DFT results

When a substitutional Ca impurity at the Al site complexed with a substitutional Cl impurity at the O site in alpha-alumina [R-3c] (charge +2, spin 1, about C1 symmetry, nucleus: Ca with 7 O at 2.09 to 2.84 Å and 1 Cl at 2.50 Å, part of the defect, 4.04 Å from the atom with the most spin) is calculated with HSE06 (remark: the isotropic part lacks core polarization), the Ca-43 hyperfine principal value with the smallest modulus is -8.62 MHz, the principal ⁴³Ca hyperfine coupling of middle magnitude is -10.9 MHz and the ⁴³Ca hyperfine tensor eigenvalue of largest absolute value is -15.2 MHz.